{"compound": "rhombohedral ScTi2VO6", "space_group": "R3, #146", "method": "DFT (PBEsol)", "total magnetic moment per atom [Bohr magnetons per atom]": 0.20}
{"compound": "monoclinic Ga2BNP2", "space_group": "Cm, #8", "method": "SevenNet-l3i5 (machine-learned potential)", "bulk modulus B [GPa]": 93}
{"compound": "pyrite-type GeN2", "space_group": "Pa-3, #205", "system": "biaxially strained by -0.5% in the (001) plane", "method": "PET-OMAD-S (machine-learned potential)", "energy relative to the unstrained structure [meV/atom]": 0.781, "average in-plane stress (tensile positive) [GPa]": -2.891}
{"compound": "monoclinic GaVO4 (gallium orthovanadate)", "space_group": "C2/m, #12", "method": "DFT (PBEsol)", "remark": "doubtful", "electron effective mass [m_0]": 1.66}
{"compound": "rhombohedral KMnBr6", "space_group": "R-3, #148", "method": "PBEsol+DMFT", "calculated bandgap energy [eV]": 0.00}
{"compound": "rhombohedral In2Ni3As", "space_group": "R-3m, #166", "method": "vdW-DF2", "enthalpy of formation [eV atom⁻¹]": 0.07}
{"compound": "cubic Sr2UMgO6", "space_group": "Fm-3m, #225", "method": "CHGNet 0.3.0 (machine-learned potential)", "volume per atom [Å³/atom]": 14.4}
{"compound": "orthorhombic HfZr2Rh3", "space_group": "Immm, #71", "system": "biaxially strained by -1% in the (001) plane", "method": "DFT (r2SCAN)", "volume per atom [Å³/atom]": 17.7}